Calculated properties

Crystal  Symmetry  Case  Functional  Remark  Decrease in the lattice contribution to the thermal conductivity at 300 K [%]  Thermal resistivity increment ΔW (300 K) [m K/kW]
ZnO  -  point defect Pb_Zn, isotropic average, with 1e20 neutral defects per cm³  HSE06 (partly with r²SCAN force constants) + T-matrix and Boltzmann transport  the same calculation in r2SCAN missed its lab check  50  19
zinc-blende GeSi  F-43m  point defect C_i, ordered configuration, +1 charge state, spin moment 1 μB, carrier scattering excluded, defect density 1e20 cm⁻³  HSE06 (partly with r²SCAN force constants) + T-matrix and Boltzmann transport  the same calculation in r2SCAN missed its lab check on dopants that give free carriers; leaves out scattering by the defect's spin or reorientation; from a small supercell, whose images affect the defect strongly; the real, disordered material conducts heat much less well  64  14
zinc-blende InAs  F-43m  Mn on In's site, charge -1, 5 unpaired electrons, no free-carrier scattering, 1e20 defects/cm³  HSE06 (partly with r²SCAN force constants) + T-matrix and Boltzmann transport  the same calculation in r2SCAN missed its lab check on dopants that give free carriers; the defect's scattering is probably a little low; leaves out scattering by the defect's spin or reorientation; the change in the bonds probably reaches beyond the atoms calculated  24  12
AlN  -  point defect Pt_i, isotropic average, with 1e20 neutral defects per cm³  HSE06 (partly with r²SCAN force constants) + T-matrix and Boltzmann transport  the same calculation in r2SCAN missed its lab check  77  10
monoclinic Ga2O3  -  point defect Bi_Ga, neutral defects on octahedrally coordinated Ga sites at 1×10²⁰ cm⁻³, orientation-averaged  PBEsol (partly with r²SCAN force constants) + T-matrix and Boltzmann transport  the same calculation in r2SCAN missed its lab check; probably a little high, from the phonon mesh  35  32
GaInZnO4  R3m  point defect W_In, ordered cell, defect charge +2, 1 unpaired e⁻, free-carrier scattering omitted, nd = 1e20 cm⁻³, isotropic average  PBEsol (partly with r²SCAN force constants) + T-matrix and Boltzmann transport  the same calculation in r2SCAN missed its lab check on dopants that give free carriers; the defect's scattering is probably a little low; leaves out scattering by the defect's spin or reorientation; the change in the bonds probably reaches beyond the atoms calculated; the real, disordered material conducts heat much less well; probably a little high, from the phonon mesh; sensitive to a small gap between the defect's levels  26  16
bixbyite In2O3  -  point defect Bi_In, indium site of C2 point symmetry, charge q = +2, scattering from mobile carriers omitted, [defect] = 1 × 10²⁶ m⁻³  PBEsol (partly with r²SCAN force constants) + T-matrix and Boltzmann transport  the same calculation in r2SCAN missed its lab check on dopants that give free carriers; the defect's scattering is probably a little low  8.9  7.6